r2SCAN gives the (001) surface of CaAuAl2 (space group Cmcm) (3.5 Å film) an average nearest-neighbour interatomic distance of 2.665 Å, a film thickness measured between the outermost atomic centers of 2.570 Å and a minimum nearest-neighbour distance of 2.570 Å. r2SCAN gives the (10-11) surface plane of Ir3Co2 (space group R-3m) (6.9 Å film) an average nearest-neighbour interatomic distance of 2.504 Å, a film thickness measured between the outermost atomic centers of 5.926 Å and a minimum nearest-neighbour distance of 2.435 Å. rVV10 predicts that a nanosheet of MnV2S6 (space group C2/m) (1 layer) (remark: doubtful) has an average nearest-neighbour interatomic distance of 2.323 Å, a vertical distance between the top and bottom atoms of 2.967 Å, a lattice parameter along the a axis of 3.225 Å and a cell length b of 16.68 Å. HSE06 gives the (11-20) surface plane of Y2CF2 (space group P-3m1) (5.4 Å film) an average nearest-neighbour interatomic distance of 2.296 Å, a film thickness measured between the outermost atomic centers of 3.802 Å and a minimum nearest-neighbour distance of 2.203 Å. PBEsol gives a (100) film of Au2Ag3 (about 10 Å thick, with Zn for the outermost Ag) an average nearest-neighbour interatomic distance of 2.670 Å, a vertical distance between the top and bottom atoms of 7.209 Å and a distance from a substituent to the closest unsubstituted atom of the slab of 2.620 Å. PBEsol gives a (110)-oriented film of MgScAu2 (about 9 Å thick, with Zn for the outermost Au) an average nearest-neighbour interatomic distance of 2.794 Å, a vertical distance between the top and bottom atoms of 7.080 Å and a distance from a substituent to the closest unsubstituted atom of the slab of 2.789 Å. r2SCAN gives the (10-10) surface plane of CoPtF6 (space group R-3) (5.8 Å film) an average nearest-neighbour interatomic distance of 1.903 Å, a film thickness measured between the outermost atomic centers of 7.058 Å and a minimum nearest-neighbour distance of 1.712 Å. rVV10 gives a nanosheet of Ta2CrSe6 (space group C2/m) (2 layers) an average nearest-neighbour interatomic distance of 2.555 Å, a vertical distance between the top and bottom atoms of 9.600 Å and a mean interlayer spacing ⟨d⟩ of 6.372 Å. r2SCAN gives the (110) surface plane of hafnon (hafnium(IV) silicate) (9.3 Å film) an average nearest-neighbour interatomic distance of 1.711 Å, a film thickness measured between the outermost atomic centers of 8.825 Å and a minimum nearest-neighbour distance of 1.617 Å. r2SCAN predicts that the (11-20) surface plane of SrZrPI (space group R3m) (6.1 Å film) has an average nearest-neighbour interatomic distance of 2.777 Å, a film thickness measured between the outermost atomic centers of 4.532 Å and a minimum nearest-neighbour distance of 2.512 Å. r²SCAN+D3(BJ) gives a nanosheet of TaNbCSe2 (space group P3m1) (1 layer) an average nearest-neighbour interatomic distance of 2.387 Å, a vertical distance between the top and bottom atoms of 5.871 Å and a lattice parameter along the a axis of 3.321 Å. PBEsol gives the (10-11) surface plane of EuCd2Sb2 (space group P-3m1) (10.7 Å film) an average nearest-neighbour interatomic distance of 2.880 Å, a film thickness measured between the outermost atomic centers of 8.042 Å and a minimum nearest-neighbour distance of 2.771 Å. HSE06 gives the (11-20) surface plane of SrLaAsS (space group R3m) (8.6 Å film) an average nearest-neighbour interatomic distance of 2.861 Å, a film thickness measured between the outermost atomic centers of 6.705 Å and a minimum nearest-neighbour distance of 2.809 Å. r2SCAN gives the (11-20) surface plane of TiTaAlN (space group P-6m2) (7.5 Å film) an average nearest-neighbour interatomic distance of 2.219 Å, a film thickness measured between the outermost atomic centers of 6.005 Å and a minimum nearest-neighbour distance of 1.940 Å. HSE06 predicts that the (11-20) surface of KCaBiI6 (space group P312) (3.9 Å film) has an average nearest-neighbour interatomic distance of 2.996 Å, a film thickness measured between the outermost atomic centers of 3.694 Å and a minimum nearest-neighbour distance of 2.896 Å. r²SCAN+D3(BJ) predicts that a sheet of Al2Se3 (space group P3m1) (3 layers) has an average nearest-neighbour interatomic distance of 2.400 Å, a vertical distance between the top and bottom atoms of 25.24 Å and a mean interlayer spacing ⟨d⟩ of 9.519 Å. r2SCAN gives the (010) surface plane of Zr2IrPtSi2 (space group Pmn21) (13.1 Å film) an average nearest-neighbour interatomic distance of 2.532 Å, a film thickness measured between the outermost atomic centers of 12.74 Å and a minimum nearest-neighbour distance of 2.340 Å. r2SCAN predicts that the (11-20) surface plane of TiNb2Ru3 (space group P-3m1) (6.6 Å film) has an average nearest-neighbour interatomic distance of 2.632 Å, a film thickness measured between the outermost atomic centers of 4.591 Å and a minimum nearest-neighbour distance of 2.558 Å. r2SCAN predicts that the (110) surface plane of ScZrP2 (space group P4/mmm) (10.5 Å film) has an average nearest-neighbour interatomic distance of 2.575 Å, a film thickness measured between the outermost atomic centers of 8.137 Å and a minimum nearest-neighbour distance of 2.480 Å. PBEsol gives the (100) surface plane of Sn2HgBi2 (space group P-1) (8.8 Å film) an average nearest-neighbour interatomic distance of 3.074 Å, a film thickness measured between the outermost atomic centers of 7.584 Å and a minimum nearest-neighbour distance of 3.027 Å. PBEsol gives a (11-20)-oriented film of RbTeF6 (about 8 Å thick (on the ordered crystal's own axes), with Cl for the outermost F) an average nearest-neighbour interatomic distance of 2.221 Å, a vertical distance between the top and bottom atoms of 7.992 Å and a distance from a substituent to the closest unsubstituted atom of the slab of 2.443 Å. r2SCAN predicts that the (001) surface plane of Sr2Pb (space group Pnma) (10.1 Å film) has an average nearest-neighbour interatomic distance of 3.354 Å, a film thickness measured between the outermost atomic centers of 8.313 Å and a minimum nearest-neighbour distance of 3.328 Å. HSE06 predicts that the (100) surface plane of ordered Cd0.8Hg0.2Se (space group I-4m2) (4.3 Å film) has an average nearest-neighbour interatomic distance of 2.577 Å, a film thickness measured between the outermost atomic centers of 2.704 Å and a minimum nearest-neighbour distance of 2.574 Å. PBEsol gives the (010) surface plane of MnFe4Ni (space group Amm2) (4.2 Å film) (remark: doubtful) an average nearest-neighbour interatomic distance of 2.353 Å, a film thickness measured between the outermost atomic centers of 3.211 Å and a minimum nearest-neighbour distance of 2.280 Å.